Simulation summary

## F2 Te1 Th1 (Pmmn, #59), -2.4% axial strain in the [001] direction
Hartree-Fock results
remark: without LO-TO splitting
top optical phonon: 390 cm⁻¹

## In3BP3As (R3m)
GFN1-xTB (tight binding) results
remark: without LO-TO splitting
top optical phonon: 644 cm⁻¹

## Ca2PF (Pmmn), +1% biaxial strain in the (001) plane
HSE06 results
remark: without LO-TO splitting
top optical phonon: 329 cm⁻¹

## B4 Hf1 Ni4 Zr1 (Cmmm, #65)
PET-MAD-S 1.6 (machine-learned potential) results
remark: without LO-TO splitting
top optical phonon: 545 cm⁻¹

## Ba2SrWO6 (Fm-3m)
PBEsol results
remark: without LO-TO splitting
top optical phonon: 842 cm⁻¹

## Ge1 Na1 Sb1 (P3m1, #156)
MACE-MPA-0 (machine-learned potential) results
remark: without LO-TO splitting
top optical phonon: 183 cm⁻¹

## Zr8Co2FeNi (P422)
PBEsol results
remark: without LO-TO splitting
top optical phonon: 242 cm⁻¹

## Se7 Ta1 Y3 (Cmcm, #63)
BEEF-vdW results
remark: without LO-TO splitting
top optical phonon: 267 cm⁻¹

## Hg4 Mg1 Se4 Te2 Zn1 (Cm, #8)
PET-MAD-S 1.6 (machine-learned potential) results
remark: without LO-TO splitting
top optical phonon: 265 cm⁻¹

## Be3 Hg5 S6 Se2 (P3m1, #156)
MACE-MPA-0 (machine-learned potential) results
remark: without LO-TO splitting
top optical phonon: 577 cm⁻¹

## Al1 K1 S2 (I-42d, #122)
PET-OMAD-S+D3(BJ) (machine-learned potential) results
remark: without LO-TO splitting
top optical phonon: 466 cm⁻¹

## TaWV2C4 (P3m1)
PBEsol results
remark: without LO-TO splitting
top optical phonon: 734 cm⁻¹

## Ag1 Cu1 In2 S2 Te2 (C2, #5)
PBEsol results
remark: without LO-TO splitting
top optical phonon: 280 cm⁻¹

## C1 Ti2 (P-3m1, #164)
PBEsol results
remark: without LO-TO splitting
top optical phonon: 638 cm⁻¹

## Bi1 Cs1 Na2 (Pmmn, #59), -1.5% axial strain in the [010] direction
MACE-MPA-0 (machine-learned potential) results
remark: without LO-TO splitting
top optical phonon: 170 cm⁻¹

## As1 Pt1 Te1 (Pmn21, #31)
PBEsol results
remark: without LO-TO splitting
top optical phonon: 228 cm⁻¹